| formula | symmetry | system | method | remark | result |
|---|---|---|---|---|---|
| tetragonal (P42/nmc) HfO2 with N on 3.12% of the anion sites and H on 3.12% of the anion sites | - | stress-free, Hf32O60N2H2 cell | r2SCAN+rVV10 | - | calculated density 10.571 g/cm³; effective frequency of the polar phonons 148 1/cm |
| solid Dy(C9H19O4Si2)3(py) (C9H19O4Si2 has SMILES C[Si](C)(C)OC(=O)C=C([O-])O[Si](C)(C)C) | - | molecular crystal, space group C2/c, Z = 4 in the primitive cell | rev-vdW-DF2 | the crystal wasn't fully relaxed | calculated density 1.355 g/cm³; unique-axis lattice constant 21.325 Å |
| Ta | Im-3m | randomly placed Mg atoms on Ta sites, 12.0 per 100 lattice sites | PBEsol | - | theoretical density 15.2 g/cm³; volume dilatation referred to a perfect lattice of as many sites (uncertain by no less than 0.5 percentage points) 1.1 % |
| Ga,P-codoped polar orthorhombic Hf0.5Zr0.5O2 (Pca2₁) with 3.12% Ga and 3.12% P on the cation sites | - | zero pressure, one Hf15Zr15GaPO64 SQS | r2SCAN+rVV10 | - | calculated density 7.995 g/cm³; effective frequency of the polar phonons 299 1/cm |
| wurtzite-structure GaN containing 4.17 at.% beryllium and 4.17 at.% germanium relative to total cations | - | zero pressure, one Ga44Be2Ge2N48 SQS | r2SCAN+rVV10 | - | calculated density 6.062 g/cm³; effective polar phonon frequency perpendicular to the c axis 559 1/cm; effective polar phonon frequency parallel to c 536 1/cm |
| solid Nb(C11H19N2)3Cl2 (C11H19N2 has SMILES CC(C)(C)c1cc(C(C)(C)C)[n-]n1) | - | molecular crystal, space group P21/c, 4 formula units per primitive cell | rev-vdW-DF2 | - | calculated density 1.268 g/cm³; unique-axis lattice constant 37.694 Å |
| Sr,Ta-codoped polar orthorhombic HfO2 (Pca2₁) with 6.25% Sr and 12.5% Ta on the cation sites | - | zero pressure, one Hf26Ta4Sr2O64 SQS | r2SCAN+rVV10 | - | calculated density 10.142 g/cm³; effective frequency of the polar phonons 288 1/cm |
| NiAl | Pm-3m | randomly placed In atoms on Al sites, 6.1 per 100 lattice sites, or 12% of the Al sites | PBEsol | - | theoretical density 6.58 g/cm³; volume dilatation referred to a perfect lattice of as many sites (uncertain by no less than 0.5 percentage points) 4.3 % |
| NiSi | Pnma, no. 62 | zinc atoms randomly occupying silicon lattice sites, 12.0 defects per 100 lattice sites, i.e. 24% of the Si sublattice | PBEsol | a cell changed shape, which a film might not allow | theoretical density 6.66 g/cm³; volume dilatation referred to a perfect lattice of as many sites (uncertain by no less than 0.5 percentage points) 0.9 % |
| solid B3N3Cl6 (SMILES ClB1N(Cl)B(Cl)N(Cl)B(Cl)N1Cl) | - | molecular crystal, space group R3, 1 formula unit per primitive cell | rev-vdW-DF2 | - | calculated density 2.149 g/cm³; lattice constant a 8.806 Å; lattice constant c 9.912 Å; Γ-point frequency of the lowest optical branch 65 1/cm |
| polar orthorhombic (Pca21) ZrO2 with Sc on 12.5% of the cation sites and Mo on 6.25% of the cation sites | - | stress-free, one quasi-random Zr26Sc4Mo2O64 cell | r2SCAN+rVV10 | - | calculated density 5.802 g/cm³; effective frequency of the polar phonons 299 1/cm |
| CuAl2 | I4/mcm, no. 140 | zinc atoms randomly occupying aluminum lattice sites, 24.8 defects per 100 lattice sites, i.e. 37% of the Al sublattice | PBEsol | - | theoretical density 5.71 g/cm³; volume dilatation referred to a perfect lattice of as many sites (uncertain by no less than 0.5 percentage points) -2.2 % |
| CoSi2 | Fm-3m, no. 225 | chlorine atoms randomly occupying cobalt lattice sites, 5.8 defects per 100 lattice sites, i.e. 17% of the Co sublattice | PBEsol | many defects may have changed form on relaxing; not fully relaxed | theoretical density 4.60 g/cm³; volume dilatation referred to a perfect lattice of as many sites (uncertain by no less than 0.5 percentage points) 6.8 % |
| polar orthorhombic Hf0.5Zr0.5O2 (space group 29) with cation-site Tb at 6.25% and compensating O vacancies on 1.56% of the O sublattice | - | zero pressure, one Hf15Zr15Tb2O63 SQS | r2SCAN+rVV10 | - | calculated density 8.220 g/cm³; effective frequency of the polar phonons 302 1/cm |
| non-crystalline Ni45Al30N25 | - | quenched melt, initial moments set parallel | PBEsol | its elements have begun to separate, so it may depend on the cell's size; a learned potential made the glass | mass per unit volume 5.72 g/cm³ |
| solid Mn(C5H5)(C3H4)(CO)2 (C3H4 has SMILES C=C=C) | - | molecular crystal, space group P21/c, 8 formula units per primitive cell | rev-vdW-DF2 | - | calculated density 1.623 g/cm³; unique-axis lattice constant 7.276 Å |
| Cu | Fm-3m, no. 225 | zinc atoms randomly occupying copper lattice sites, defect-to-lattice-site ratio 25.0:100 | PBEsol | - | theoretical density 9.00 g/cm³; volume dilatation referred to a perfect lattice of as many sites (uncertain by no less than 0.5 percentage points) 4.8 % |
| ferroelectric orthorhombic ZrO2 (space group Pca21) with 3.12% of the anion sites occupied by Se | - | no applied stress or strain, modeled with a Zr32O62Se2 cell | r2SCAN+rVV10 | - | calculated density 6.101 g/cm³; effective frequency of the polar phonons 285 1/cm |
| amorphous Ru72Al18O10 | - | melt-quenched | PBEsol | its elements have begun to separate, so it may depend on the cell's size; a learned potential made the glass | mass per unit volume 9.86 g/cm³ |
| Ca-doped polar orthorhombic (Pca2_1) HfO2 with Ca on 3.12% of cation sites, compensating vacancies on 1.56% and uncompensated vacancies on 1.56% of the O sites | - | zero pressure, one Hf31CaO62 SQS | r2SCAN+rVV10 | - | calculated density 10.269 g/cm³; effective frequency of the polar phonons 309 1/cm |
| polar orthorhombic (Pca21) ZrO2 with Zn on 6.25% of the cation sites and Mo on 6.25% of the cation sites | - | stress-free, one quasi-random Zr28Zn2Mo2O64 cell | r2SCAN+rVV10 | - | calculated density 6.021 g/cm³; effective frequency of the polar phonons 290 1/cm |
| solid Er(bipy)(C8H4F3O3)3 (C8H4F3O3 has SMILES O=C(C=C([O-])C(F)(F)F)c1ccco1) | - | ordered model of a disordered molecular solid, P21/c symmetry, primitive-cell Z = 4 | rev-vdW-DF2 | - | calculated density 1.868 g/cm³; unique-axis lattice constant 15.977 Å |
| Hf0.5Zr0.5O2 in the tetragonal P42/nmc structure with La replacing 12.5% of the cations and F replacing 6.25% of the anions | - | zero pressure, one Hf14Zr14La4O60F4 SQS | r2SCAN+rVV10 | the tetragonal cell is distorted, and is tetragonal only on average | calculated density 7.917 g/cm³; effective frequency of the polar phonons 246 1/cm |
| Ir | Fm-3m, no. 225 | germanium atoms randomly occupying iridium lattice sites, defect-to-lattice-site ratio 2.9:100 | PBEsol | - | theoretical density 22.2 g/cm³; volume dilatation referred to a perfect lattice of as many sites (uncertain by no less than 0.5 percentage points) 0.1 % |